Computed values

According to r2SCAN+rVV10//rev-vdW-DF2, Ni/Si-terminated NiSi(111) with adsorbed SiH2I2 (remark: the same calculation in rev-vdW-DF2 missed its lab check on binding energies; some starts fell apart, so it may be short-lived) has a Gibbs free energy change on adsorption (harmonic) at 200 °C and 10 Pa of 0.55 eV, a Gibbs free energy change on adsorption (harmonic) at 300 °C and 10 Pa of 0.80 eV and a Gibbs free energy change on adsorption (harmonic) at 400 °C and 10 Pa of 1.05 eV. At the optB86b-vdW level, a 5-layer stack of BN in Ab Ca Ab Ba Ac stacking (sites labeled bottom to top, uppercase for anions and lowercase for cations) (remark: not checked against measurements) shows an E_v vs. top-surface vacuum level of -5.768 eV and a conduction-band minimum (CBM) measured from the upper-surface vacuum level of -1.593 eV. According to r2SCAN ΔSCF on r2SCAN+rVV10 geometries, a Cl atom (bonded to 3 Ru of the surface) of reacted SiHCl3 (split into Cl2Si (on Ru), H (on Ru) and Cl (on Ru)) on clean Ru(0001) surface (surface coverage 0.99 nm⁻²) (remark: not checked against measurements; other products may be lower) has a Cl 2p3/2 core-electron binding energy shift (ΔCEBE) relative to Cl bound to Si in an isolated SiHCl3 molecule once the adsorbate-free substrate's work function is added of -2.77 eV, an initial-state term of ΔE_B(Cl 2p3/2) relative to Cl attached to Si in SiHCl3 gas, after adding the work function Φ of the adsorbate-free surface of 0.73 eV and a final-state contribution to the Cl 2p3/2 core-level shift relative to Cl bonded to Si in gas-phase SiHCl3, with the work function of the adsorbate-free surface added of -3.50 eV. At the LAK on r2SCAN geometries level, an O atom (bonded to 3 In and 1 Ga at 2.01 to 2.27 Å) in amorphous indium gallium zinc oxide with an atomic ratio of In:Ga:Zn = 3:1:1 (quenched structure 3, no defects) (remark: such values missed their lab check; a learned potential made the glass) shows a ¹⁷O quadrupole coupling constant (C_Q) of 2.72 MHz. According to B3LYP-D4/C-PCM, the intermediate in the aqueous cleavage of the Si-O bond of Si(OH)3-OH by HF (1 further explicit water, etchant at 1 mol/L, associative path; at this point: adduct) has an internuclear distance of the scissile Si–O bond to the leaving group of 1.918 Å, a Si–F distance to the incoming group of 1.699 Å and a bond angle between the newly attached and departing groups of 178 deg. At the HSE06 on r2SCAN+rVV10 geometries level, an m-ZrO2 (010) slab in vacuum (P21/c, 6 cation layers) (adsorbate density 2 H2O/27 Å² on each face) (remark: not checked against measurements; sensitive to the arrangement of H; the k-mesh can miss a band edge) shows an electron affinity from the bulk band edge for the surface with the higher vacuum level of 1.57 eV and an electron affinity from the bulk CBM at the surface with the lower vacuum level of 1.02 eV. According to r2SCAN-D4//ωB97X-D3(BJ), the gas-phase dissociation SiPhF3 → SiF3 + Ph (remark: not checked against measurements) has a bond dissociation energy D_0 of 4.36 eV. At the PBE0-D3(BJ) level, gaseous [GaH2(vinyl)]2 shows a min. d(Ga-H) (central atom–ligand) of 1.542 Å, a largest Ga-H separation between central Ga and a ligand H of 1.747 Å, a Ga-C bond distance, center to ligand of 1.933 Å, an IAO atomic charge at the Ga center of 0.52 e, an atoms-in-molecules (AIM) charge of the central Ga atom of 1.23 e and a separation of the two central atoms of 2.580 Å. According to scalar-relativistic CCSD(T), an isolated pair of neutral Xe and Ba atoms (lowest electronic state found, classical scattering by the repulsive part of the potential, by centre-of-mass energy) (remark: not checked against measurements) has a diffusion cross section at 100 eV of 7.22 Å² and a diffusion cross section at 300 eV of 4.25 Å². According to GGA-PBEsol, polar orthorhombic (Pca21) Hf0.5Zr0.5O2 with Ge on 6.25% of the cation sites ((001) thin film under +2% biaxial strain, one quasirandom Hf15Zr15Ge2O64 supercell) (remark: not checked against measurements) has an a lattice parameter of 5.372 Å, a b lattice parameter of 5.115 Å and a lattice parameter c of 4.988 Å. According to transition-state theory on rev-vdW-DF2//r2SCAN+rVV10, MoF6 adsorbed on a full inhibitor layer of acetylacetone (enol) (bound by Hacac → C5H7O2* + H*; 0.7 per nm²) on a-SiO2 (4.1 OH/nm²) (surface cell area 1.45 nm²) (remark: not checked against measurements; one patch of a glass that a learned potential made; the slab has a lower form; with estimated vibrations) has an Arrhenius activation energy E_a,des for desorption of the intact molecule, T = 400 °C of 0.45 eV, a base-10 logarithm of the rate constant for desorption of the intact molecule in s⁻¹ at 250 °C of 11.0, a base-10 logarithm of the rate constant for desorption of the intact molecule in s⁻¹ at 400 °C of 12.0 and a base-10 logarithm of the rate constant for desorption of the intact molecule in s⁻¹ at 550 °C of 12.6. At the optB88-vdW//rev-vdW-DF2 level, the elementary step Ti(CH3)Cl* → TiCl* + CH3* on Al-terminated γ-phase TiAl(110) (remark: this method puts whole depositions too far uphill) shows a reaction energy with each species adsorbed separately of 0.68 eV. At the rev-vdW-DF2 on r2SCAN+rVV10 geometries level, one Cr atom adsorbed on 6% biaxially tensile-strained free-standing pristine graphene (remark: not checked against measurements; assumes that the spin changes freely) shows a barrier to cross the sheet from its landing position of 2.93 eV. According to transition-state theory on optB88-vdW//r2SCAN+rVV10, the reaction [C4H9S]* + Ru(EtCp)2 → EtCp* + [C4H9S]Ru(EtCp) (Ru(EtCp)2 = bis(ethylcyclopentadienyl)ruthenium) at a full inhibitor layer of butanethiol (bound by BuSH → C4H9S* + ½ H2; 5.6 per nm²) on clean (100) surface of TiN (1.78 nm² periodic slab, gas held at 10 Pa) (remark: not checked against measurements; from a constrained structure, not a true saddle; its electronic state is in doubt; the final products' energy is unknown; the reference layer relaxed to a lower form; with estimated vibrations) has a log10(net TOF / s⁻¹) at 150 °C, without competing reactions of -85.8, a log10(net TOF / s⁻¹) at 250 °C, without competing reactions of -69.6 and a log10(net TOF / s⁻¹) at 350 °C, without competing reactions of -58.5. According to transition-state theory on rev-vdW-DF2//r2SCAN+rVV10 (no better than guessing on published processes), the initial uptake of HfCl4 with no inhibitor on uncovered Cu(111) compared with a SiOCH surrogate, methylated amorphous SiO2 carrying 2.8 Si-bound CH3 and 1.4 OH per nm² (10 Pa precursor partial pressure) (remark: this method missed its lab check on sticking probabilities; first steps on ideal surfaces, not a film's selectivity; one patch of a glass that a learned potential made; the limits are for a further step that takes 1 s or no time; the slab may have a lower form; this approach missed its lab check on selectivity) has a lower bound on the uptake rate on Cu(111) relative to that on SiOCH at 150 °C, as log10 of -7.3, a lower bound on the uptake rate on Cu(111) relative to that on SiOCH at 250 °C, as log10 of -8.1, a lower bound on the uptake rate on Cu(111) relative to that on SiOCH at 350 °C, as log10 of -8.7, an upper end of the range of log10(rate on Cu(111) / rate on SiOCH) for uptake at 150 °C of 1.5, an upper end of the range of log10(rate on Cu(111) / rate on SiOCH) for uptake at 250 °C of 2.0 and an upper end of the range of log10(rate on Cu(111) / rate on SiOCH) for uptake at 350 °C of 2.3. According to r2SCAN+rVV10, tricarbonyl(trimethylenemethane)ruthenium adsorbed on a full inhibitor layer of ethanol (bound by EtOH → C2H5O* + ½ H2; 6.7 per nm²) on bare W(110) (1.48 nm² cell) (remark: not checked against measurements) has an adsorption energy for molecular (undissociated) adsorption, negative if favourable of -0.41 eV.